Computed values

* Li2H4O2BrI (Pmm2), -0.5% uniaxial strain along [001]: GW (G₀W₀@r2SCAN) computed smallest direct gap 6.551 eV
* CdZn3W4O16 (#3): PBE0-1/3 computed smallest direct gap 5.951 eV
* ordered Ba0.25Sr0.75S (#123): GLLB-SC computed smallest direct gap 4.657 eV
* CsSrCO3F (P-6m2): LDA computed smallest direct gap 4.010 eV
* RbAgSc2S4 (P-6m2), on the lattice of RbKSc2S4: DSH computed smallest direct gap 3.512 eV
* Al3PAsSb (#21), constrained to the Ga3PAsSb lattice: CAM-B3LYP computed smallest direct gap 4.136 eV
* ordered Sn0.25Si0.75 (#166), (0001) biaxial strain, ε = -1.5%: HSE06 computed smallest direct gap 1.104 eV
* Cu2CdHfSe2Te2 (#42), ε_biax = +1% in the (001) plane, all other strains zero: HISS computed smallest direct gap 2.049 eV
* Rb2PdAsP (#11): GLLB-SC computed smallest direct gap 2.287 eV
* Mg3Nb2O8 (C2/m), -4.5% uniaxial strain along [001], other dimensions held: HSE06 computed smallest direct gap 6.208 eV, ΔE vs. the undeformed cell 14.82 meV atom⁻¹, applied uniaxial stress (σ > 0 for tension) -9.142 GPa
* Hg3SbI3 (#6): DSH computed smallest direct gap 1.219 eV
* Rb2PtC2 (#164), constrained to the Cs2PtC2 lattice: LDA computed smallest direct gap 0.925 eV
* Sb2ScAlO6 (#160), +1.5% [1-100]/[0001] shear strain: revPBE0 computed smallest direct gap 5.233 eV
* Au2S (#224), at a pressure of 2 GPa: GW (G₀W₀@PBEsol) computed smallest direct gap 2.696 eV
* ordered Sn0.25Si0.25Ge0.5 (#115), (001) biaxial strain, ε = -1.5%: HSE06 computed smallest direct gap 0.821 eV
* RbAlC2O6 (#148), constrained to the KAlC2O6 lattice: mBJ computed smallest direct gap 7.015 eV